First-principles data

Within PET-OMat-S (machine-learned potential), Al1 Cr2 Hf1 N4 in P2/m is found to have a lowest optical phonon at the zone centre (negative if imaginary) of 146.3 cm⁻¹.